We ran r²SCAN on tetragonal CuNiCo (P4/nmm) and found that its DOS within ~0.2 eV of EF is 0.676 states/eV per atom, its spin polarization near the Fermi level is -58.35 % and its highest spin magnetic moment among all atomic sites is 1.956 μ_B.
When substitutional gold on the iridium site in tetragonal Zn8Ir4Ca (I4/mmm) (25% Au substitution) is calculated with GGA-PBEsol, the DOS within ~0.4 eV of EF is 0.390 states/eV per atom.
We ran r²SCAN-L on neutral antisite lanthanum on the gallium sublattice in tetragonal Ga2Ir2La (I4/mmm) (25-site supercell, all Δμ = 0 relative to the elemental phases) (remark: doubtful: it includes the strain energy of another functional's geometry) and found that its ΔEf is 2.35 eV.
When substitutional silicon on the boron site in orthorhombic AlIn2BSb4 (Pmm2) (substitution level 1/4) is calculated with r²SCAN, the substitution energy E_sub is -1.00 eV.
When a (110)-oriented surface of monoclinic Ni2Co7Ir (C2/m) (9.8 Å slab) is calculated with r²SCAN, the DOS within ~0.2 eV of EF is 0.923 states/eV per atom, the spin polarization near the Fermi level is -62.55 % and the highest spin magnetic moment among all atomic sites is 2.174 μ_B.
When trigonal CoFeAs (P31m) is calculated with r²SCAN, the DOS within ~0.4 eV of EF is 0.669 states/eV per atom, the spin polarization near the Fermi level is -33.96 % and the highest spin magnetic moment among all atomic sites is 2.823 μ_B.
When tetragonal AgAuHf (P4/nmm) is calculated with MS-B86bl, the DOS within ~0.4 eV of EF is 0.404 states/eV per atom.
We ran PBEsol+D3(BJ) on a (100)-oriented surface of tetragonal Al2Ga2Mg (I4/mmm) (4.1 Å slab) and found that its WF is 4.16 eV.